- C₈H₈Cl₄N₄Pt [Cmce, No. 64]: r2SCAN+rVV10 shifted to the HSE06 gap refractive index na at 589 nm 1.87, b-axis refractive index at 589 nm 2.09, real part of the refractive index for E ∥ c at 589 nm 2.06
- Zn₆Ni₅Mn [Immm, No. 71]: r²SCAN Ni–Zn nearest-neighbor distance 2.44 angstrom, Mn–Zn nearest-neighbor distance 2.60 angstrom